Computed values

Crystal, Space group, System, Functional, Volume [Å³/atom]
KLaHf2O6, Pmm2, -, SevenNet-0+D3(BJ) (machine-learned potential), 13.9
MnCrN2F2, Cmm2, 2 + 2 superlattice, PBEsol, 10.5